crystal, theory, remark, forward activation barrier from the adsorbed reactant [eV], transition-state energy referenced to the vapour-phase reactant [eV]
surface reaction cyclo[CH2CH2CH2CH2CH2CH2](ads) → cyclo[CH2CH2CH2CH2CH2CH](ads) + H(ads) on Ir(100), optB88-vdW//rev-vdW-DF2, the same calculation in rev-vdW-DF2 missed its lab check, 0.45, -0.37